Ba2Ir2SnSi (P4mm), neutral Ba vacancy (next to 4 Ir and 4 Sn), 24-atom cell / PBEsol / mean outward shift of the defect site's first shell of neighbours: -0.048 Å / largest shift of a host atom: 0.178 Å
rhombohedral Cu2Ti3CrS8 (R-3m), neutral Cr on the Ti site (CrTi), periodic cell with 28 atoms / r2SCAN (remark: not the ground state) / mean outward shift of the defect site's first shell of neighbours: -0.026 Å / largest shift of a host atom: 0.041 Å
L12 MgPt3, neutral vacant Pt site (VPt), periodic cell with 32 atoms / r2SCAN / mean outward shift of the defect site's first shell of neighbours: -0.043 Å / largest shift of a host atom: 0.100 Å
Ti2WCo9 (R3m), neutral Ti-on-Co antisite (site 1 of 3), 36-atom cell / r2SCAN / mean outward shift of the defect site's first shell of neighbours: 0.058 Å / largest shift of a host atom: 0.168 Å
orthorhombic MgB2C2 (Pnnm), neutral vacant C site (VC), periodic cell with 60 atoms / r2SCAN / mean outward shift of the defect site's first shell of neighbours: 0.024 Å / largest shift of a host atom: 0.163 Å
cubic YGa3 (Pm-3m), neutral vacant Ga site (VGa), periodic cell with 32 atoms / r2SCAN / mean outward shift of the defect site's first shell of neighbours: -0.029 Å / largest shift of a host atom: 0.051 Å
monoclinic RuCu4Al5 (Cm), neutral vacant Al site (VAl) (next to 5 Al, 4 Cu and 2 Ru), periodic cell with 30 atoms / r2SCAN / mean outward shift of the defect site's first shell of neighbours: -0.064 Å / largest shift of a host atom: 0.276 Å
Pb5Sn2Se7 (P-1), neutral Se vacancy (next to 5 Pb and 1 Sn), 28-atom cell / PBEsol / mean outward shift of the defect site's first shell of neighbours: -0.096 Å / largest shift of a host atom: 0.175 Å
tetragonal TaVW4Mo2 (P-4m2), neutral Ta on the vanadium site (Ta(V)), periodic cell with 32 atoms / r2SCAN / mean outward shift of the defect site's first shell of neighbours: 0.031 Å / largest shift of a host atom: 0.033 Å
tetragonal Ge2Si5 (I-4m2), neutral vacant Ge site (VGe) (site 1 of 2), periodic cell with 70 atoms / r2SCAN / mean outward shift of the defect site's first shell of neighbours: -0.298 Å / largest shift of a host atom: 0.406 Å
orthorhombic In4GaTe4Se (Imm2), neutral In on the Te site (InTe) (site 2 of 4), periodic cell with 30 atoms / r2SCAN / mean outward shift of the defect site's first shell of neighbours: -0.087 Å / largest shift of a host atom: 0.126 Å
In6P3As2Sb (Pm), neutral P vacancy (site 3 of 3), 24-atom cell / r2SCAN / mean outward shift of the defect site's first shell of neighbours: -0.203 Å / largest shift of a host atom: 0.676 Å
InAl3P4 (R3m), neutral P vacancy (site 3 of 4), 32-atom cell / r2SCAN / mean outward shift of the defect site's first shell of neighbours: -0.107 Å / largest shift of a host atom: 0.357 Å
orthorhombic scandium chromite (Pnma), neutral vacant Cr site (VCr), periodic cell with 40 atoms / r2SCAN (remark: not the ground state) / mean outward shift of the defect site's first shell of neighbours: 0.136 Å / largest shift of a host atom: 0.242 Å
monoclinic Zr7CN6 (C2/m), neutral vacant Zr site (VZr) (site 3 of 4), periodic cell with 42 atoms / r2SCAN / mean outward shift of the defect site's first shell of neighbours: 0.089 Å / largest shift of a host atom: 0.096 Å
H2MnAsO5 (C2/c), neutral As-on-Mn antisite, 36-atom cell / HSE06 (remark: not the ground state) / mean outward shift of the defect site's first shell of neighbours: 0.141 Å / largest shift of a host atom: 0.157 Å
triclinic cadmium pyrophosphate (P-1), neutral vacant O site (VO) (site 1 of 7), periodic cell with 44 atoms / r2SCAN / mean outward shift of the defect site's first shell of neighbours: -0.237 Å / largest shift of a host atom: 0.327 Å
orthorhombic Pb8Se3Te5 (Pmm2), neutral vacant Pb site (VPb) (site 1 of 6), periodic cell with 32 atoms / r2SCAN / mean outward shift of the defect site's first shell of neighbours: 0.081 Å / largest shift of a host atom: 0.211 Å
HgZnSTe (I212121), neutral Hg vacancy, 32-atom cell / HSE06 / mean outward shift of the defect site's first shell of neighbours: -0.365 Å / largest shift of a host atom: 0.867 Å
Cd5Zn3Se2Te6 (R3m), neutral Cd vacancy (site 1 of 5), 48-atom cell / r2SCAN / mean outward shift of the defect site's first shell of neighbours: -0.315 Å / largest shift of a host atom: 0.327 Å
cubic PtPdNi4 (F-43m), neutral vacant Pd site (VPd), periodic cell with 24 atoms / r2SCAN (remark: doubtful: the result may have an error that comes from the set-up or the analysis) / mean outward shift of the defect site's first shell of neighbours: -0.040 Å
Cu3PS4 (P-43m), neutral P vacancy, 32-atom cell / r2SCAN / mean outward shift of the defect site's first shell of neighbours: 0.041 Å / largest shift of a host atom: 0.112 Å
hexagonal ScTiSnN (P6_3mc), neutral Ti on the Sn site (TiSn), periodic cell with 32 atoms / r2SCAN / mean outward shift of the defect site's first shell of neighbours: -0.004 Å / largest shift of a host atom: 0.063 Å
rhombohedral La2FeZnO6 (R-3), neutral Fe on the Zn site (FeZn), periodic cell with 40 atoms / r2SCAN / mean outward shift of the defect site's first shell of neighbours: -0.144 Å / largest shift of a host atom: 0.148 Å